## IrRh4Zr(151) surface (Cmmm, no. 65)
DFT (r2SCAN) results
work function: 4.5 eV

## Ta3O(10-11) surface (R-3c, no. 167)
DFT (r2SCAN) results
work function: 3.8 eV